- CdCa2IBr5 [Cm], -1.2% [010] uniaxial strain: rVV10 theoretical direct band gap 2.476 eV
- BiSr2SbO6 [R-3]: LDA (VWN) theoretical energy band gap 2.30 eV
- AlAgLaSi2 [I4mm]: PET-OMat-S (machine-learned potential) lowest optical phonon frequency at Γ (imaginary shown as negative) 77.59 cm-1
- InMnGaF6 [P312], +1.5% biaxial strain in the (0001) plane: r²SCAN magnetization M 0.56 Bohr magnetons per atom
- ZnAuPt [I4mm]: r²SCAN phonon-limited basal-plane resistivity at room temperature 5.256 μΩ cm, phonon-limited electrical resistivity ρc at room temperature 5.194 μΩ cm, EPC constant λ 0.236, mean free path le of conduction electrons at room temperature 20.15 nm
- CSi9 [R3m]: rev-vdW-DF2 mean density of states in a window of roughly ±0.2 eV centred on EF 0.051 states/eV per atom
- monoclinic CaSi2O5: PBEsol lowest optical phonon frequency at Γ (imaginary shown as negative) 110.6 cm-1, ε∞ (isotropic average) 3.324, zero-frequency electronic refractive index (directional average) 1.823
- HgPdTi4 [P4/mmm]: WC mean density of states in a window of roughly ±0.2 eV centred on EF 0.813 states/eV per atom
- BiNa2Cs [Pmmn]: HSE12s theoretical energy band gap 0.42 eV
- Hg2CdBeTe4 [I-4]: GAM shear modulus (VRH average) 15.26 GPa, Hill Young's modulus EH 39.40 GPa, max. Γ phonon freq. (computed cell) 386.5 cm-1, alloy formation enthalpy from the I-42m parent compounds BeCd3Te4 and BeHg3Te4 0.610 meV/atom, Poisson's ratio νH in the Hill approximation 0.291, longitudinal sound velocity vl (polycrystalline) 2.889 km s⁻¹
- Cd3BeS2Te2 [Fmm2]: r²SCAN lowest optical phonon frequency at Γ (imaginary shown as negative) 46.78 cm-1
- C54 Al2Ru, -0.75% [010] uniaxial strain: MACE-MPA-0 (machine-learned potential) lowest optical phonon frequency at Γ (imaginary shown as negative) 129.2 cm-1